Simulation summary

Co (space group Fm-3m), (111) surface, 8.1 Å film by DFT-LDA -> electronic DOS in a window of about ±0.2 eV centered on the Fermi energy 0.892 states/eV per atom, spin polarisation near the Fermi level -63.12 %, maximum site-projected spin moment 1.728 μB